1. HgCd5S3TeSe2 (Cm, monoclinic): LDA (remark: doubtful: it includes the strain energy of another functional's geometry) energy of mixing from Cd5HgS3Te3 and Cd5HgS3Se3 in the Cm structure 8.866 meV/atom
2. CdNa2SiS4 (I-42m, tetragonal): LDA formation energy -0.98 eV per atom
3. α-V2O5, magnesium at the vanadium position, on 1 of 8 sublattice sites: TM (remark: doubtful: the cell's symmetry or starting geometry may have kept it from a lower structure) net spin moment of the cell 1 μB, largest spin moment on one atom 1.240 μB
4. AlNaFr2Cl6 (Fm-3m, cubic), (110) facet, 14.6 Å thick film: r2SCAN ionization energy 6.79 eV
5. AlGa2AsSb2 (Pm, monoclinic), zinc at the gallium position (site 1 of 4), on 1 of 8 sublattice sites: r2SCAN lattice constant a 7.358 Å, lattice constant b 4.189 Å, lattice constant c 10.41 Å, mean distance from the doped site to its 4 nearest neighbours 2.583 Å, change in volume per atom -0.496 %
6. Al6Rh2CoRu3 (Cmmm, orthorhombic), platinum at the cobalt position, on 1 of 4 sublattice sites: HSE06 density of states within about 0.4 eV of the Fermi level 0.261 states/eV per atom
7. ordered In0.875Ga0.125P (Fmm2, orthorhombic), neutral vacancy on the phosphorus sublattice (site 4 of 4), 32-atom cell, chemical potentials of the pure elements: SevenNet-l3i5+D3(BJ) (machine-learned potential) formation energy 1.98 eV
8. Al11PdLa (C2/m, monoclinic): r2SCAN density of states within about 0.4 eV of the Fermi level 0.411 states/eV per atom
9. Al6PtSr (P4/mmm, tetragonal): r2SCAN lattice constant a 4.330 Å, lattice constant c 8.514 Å, density 4.625 g/cm³, mean distance to the nearest neighbour 2.669 Å, mean distance from Pt to its 8 nearest neighbours 2.571 Å
10. Rh3Ta (P6_3/mmc, hexagonal), (0001) facet, 8.8 Å thick film: PET-MAD-S 1.6 (machine-learned potential) surface energy 2.62 J/m²
11. FeCr2Se4 (C2/m), (110) surface, 10.2 Å film: PBEsol+SOC surface energy 0.82 J/m²
12. Cd2Si2PAs3 (C2, monoclinic): HSE06 volume 23.2 Å³ per atom
13. In7Sc3 (P-1, triclinic), zirconium at the scandium position (next to 10 In and 2 Sc), on 1 of 9 sublattice sites: WC (remark: doubtful: it includes the strain energy of another functional's geometry) substitution energy 0.23 eV
14. CaRbCl3 (I4/mcm, tetragonal), (100) facet, 3.7 Å thick film: HSE06 electron affinity 1.90 eV
15. RbSbS2 (P-1, triclinic), arsenic at the sulfur position (site 4 of 4), on 1 of 16 sublattice sites: r2SCAN net spin moment of the cell 1 μB
16. InAg3La3 (P-1, triclinic), (010) facet, 11.2 Å thick film: r2SCAN+SOC density of states within about 0.2 eV of the Fermi level 1.024 states/eV per atom
17. InCe2, (11-20) thin film, thickness ≈ 8 Å: PBEsol work function 3.31 eV
18. AlCrIn2O6 (R3, rhombohedral): PBEsol hole mass (harmonic mean over directions) 3.287 m_e, shear modulus (Hill average) 92.31 GPa, Young's modulus (Hill average) 237.4 GPa, elastic constant C11 354.4 GPa, elastic constant C12 159.9 GPa, elastic constant C13 116.8 GPa
19. SrAg6As2 (P4/mmm), neutral Sr vacancy, 36-atom cell: optB88-vdW density of states within about 0.4 eV of the Fermi level 0.335 states/eV per atom
20. Ru3Zr2Hf (P-3m1, trigonal), (10-10) facet, 3.9 Å thick film: PBEsol density of states within about 0.2 eV of the Fermi level 1.006 states/eV per atom
21. AlNiMoTa (F-43m, cubic), (110) facet, 4.3 Å thick film: HSE06 density of states within about 0.2 eV of the Fermi level 0.452 states/eV per atom
22. La3AuAg3 (Imm2), (010) surface, 9.4 Å film: r2SCAN surface energy 0.98 J/m²
23. PtCu2Al2 (P3m1), (11-20) surface, 8.1 Å film: r2SCAN-L (remark: doubtful: it includes the strain energy of another functional's geometry) surface energy 1.31 J/m²
24. Sn2AgBa2 (C2/m, monoclinic): r2SCAN (remark: doubtful: this method may have relaxed the cell to another structure than the given one) volume 35.2 Å³ per atom
25. ScTlGeBr6 (P312), (11-20) surface, 3.5 Å film: PBEsol calculated band gap 2.61 eV
26. Ga2NiSc6 (P-62m, hexagonal): PBEsol density of states within about 0.4 eV of the Fermi level 1.297 states/eV per atom, spin polarisation near the Fermi level 5.14 %, largest spin moment on one atom 0.177 μB
27. HgIn4Sb4Te (Cm): sX-LDA calculated band gap 0.00 eV
28. ScKSe2 (R-3m, rhombohedral), neutral interstitial hydrogen, 28-atom cell, chemical potentials of the pure elements: r2SCAN+rVV10 formation energy 1.87 eV
29. Ru6V5Mg, (001) thin film, t_film ≈ 13 Å, surface ∥ parent {110}_cubic: vdW-DF3-opt1 work function 5.04 eV
30. PtSnVS6 (Cm, monoclinic), nanosheet, number of layers: 2: HSE06+D3(BJ) (remark: doubtful) electron affinity 6.27 eV
31. Zn2Au4LaMg (R-3m, rhombohedral), (10-10) facet, 5.1 Å thick film: r2SCAN density of states within about 0.2 eV of the Fermi level 0.540 states/eV per atom
32. AuBa (Pnma, orthorhombic), (100) facet, 12.4 Å thick film: HSE06 calculated band gap 0.00 eV